First-principles data

gaseous CoBr2 by PBE0-D3(BJ) => distance from the central Co to the ligand Br atom 2.216 Å, IAO charge on the central Co 1.08 e, central-atom Co charge from Bader charge analysis 1.02 e
gaseous CoBr(CO)⁺, quartet, cation of: bromo(carbonyl)cobalt by ωB97X-D3(BJ) => d(Co–Br) 2.188 Å, d(Co–C) 2.079 Å, Br–Co–C interatomic angle 179 deg
gaseous CoBr⁻, quartet, anion of: cobalt monobromide by ωB97X-D3(BJ) (remark: a ground state's spin is unsure) => d(Co–Br) 2.393 Å
gaseous CoBr by PBE0-D3(BJ) => distance from the central Co to the ligand Br atom 2.208 Å, IAO charge on the central Co 0.54 e, central-atom Co charge from Bader charge analysis 0.53 e